DFT-r2SCAN run on RhAl [Pm-3m, #221], He in an interstitial position, alternative low-energy site, He coordinated by 1 Al, 1.05 Å from the nearest ideal Al position finished: lowest of the three local vibrational mode energies of He (host atoms fixed) = 58 meV, energy quantum of the second-highest of the three localised helium vibrations with the host held fixed = 59 meV, highest He vibrational frequency ħω in the rigid-lattice approximation = 124 meV
PBEsol on rescaled r2SCAN geometries run on Pt2Al3 [P-3m1], free-standing 1.06 nm thick (01-12) film, 15 atomic layers (remark: this method missed its lab check on elements' work functions) finished: Φ = 4.68 eV
DFT-HSE06 run on MgO [Fm-3m], Ge on Mg's site, charge +1, spin 1/2, about Oh symmetry, nucleus: O with 1 Ge at 2.08 Å and 5 Mg at 2.13 to 2.15 Å, 2.08 Å from the atom with the most spin, mean of 6 alike (remark: this charge is never the stable one) finished: N_p↑ − N_p↓ in the atom's PAW sphere = 0.072 electrons
r2SCAN ΔSCF on r2SCAN+rVV10 geometries run on bare Mo(110), W atom (in C10H24N3W; bonded to 3 N, and to Mo of the surface) of reacted W(NtBu)2(NMe2)2 (split into C10H24N3W (on Mo) and C2H6N (on Mo)), coverage 0.65 per nm² (remark: its lab check passed, but had no case like this; its calibration, in a metal, may not carry over; other products may be lower; less sure for a transition metal in a compound) finished: W 4f7/2 binding energy (referenced to the Fermi level, calibrated to one measured line) = 31.94 eV
PBEsol on HSE06 geometries run on baddeleyite (ZrO2), Si-Mg pair (Si_Zr–Mg_Zr), q = -1, S = 1/2, approximately C1 symmetry (remark: this charge is never the stable one) finished: total spin population on the Mg atoms = 0.00 electrons, total spin population on the O atoms = 1.03 electrons, total spin population on the Si atoms = 0.00 electrons, total spin population on the Zr atoms = -0.03 electrons
PBE0-D3(BJ) on r2SCAN+rVV10 geometries run on amorphous BN with sp² bonding, reaction B-N + HCl → B-Cl + H-N of one molecule with one B-N bond, attack at the B of one BN3 unit, 1.47 Å bond taken as typical, leaving N shared by 3 B at 110° and 122° to this bond (remark: the same calculation in r2SCAN+rVV10 missed its lab check on reaction energies; the glass is a bond-switching model; the molecule splits at another bond first) finished: energy of reaction from the separated gas molecule and glass, negative when energetically favored = 0.00 eV
DFT-r2SCAN run on amorphous Ga2O3 (a-Ga2O3), O atom (neighbours Ga at 1.86 Å (which has 5 O), Ga at 1.88 Å (4 O), Ga at 2.01 Å (4 O); 2.1 Å from the defect) at an O vacancy (charge +2; the missing O was bonded to 3 Ga; nearest metals Ga at 1.9 Å, Ga at 2.2 Å, Ga at 2.9 Å, Ga at 3.0 Å and Ga at 3.2 Å) (remark: such values missed their lab check; a learned potential made the glass; includes a lasting rearrangement of the glass) finished: oxygen-17 quadrupolar coupling C_Q = 5.21 MHz, quadrupolar asymmetry parameter η_Q = 0.44
HISS run on Zn-on-Al substitutional defect near the amorphous Al2O3/amorphous InGaZnO4 heterointerface, 2.0 Å from interface 2 in a-Al2O3, coordinated by 4 O (remark: one site in one model; a metastable level in HSE06; the same calculation in HSE06 missed its lab check) finished: (0/-1) charge transition level above the a-InGaZnO4 VBM = 1.42 eV